{"formula": "[Ti(SO4)(H2O)5]⁺ in aqueous solution", "case": "octahedral, doublet, ligand bound by 1 sulfuryl O; ligand, in any protonation state: sulfate", "xc": "ωB97M-V/SMD//B3LYP-D4 with 12 explicit outer waters", "intrinsic atomic orbital charge summed over the explicit outer waters [e]": 0.55}
{"formula": "SiH2CH3 adsorbate on the Si-terminated (011) surface of IrSi (axis setting b < a < c) precovered with 8.9 Cl atoms per nm²", "case": "1.57 nm² cell", "xc": "r²SCAN+rVV10//rev-vdW-DF2", "remark": "the same calculation in rev-vdW-DF2 missed its lab check on clean surfaces", "E_form (ref. CH4(g), SiH4(g), H2(g)) [eV]": -1.13, "change in E_ads with respect to the pristine surface (positive = less strongly bound) [eV]": 0.46}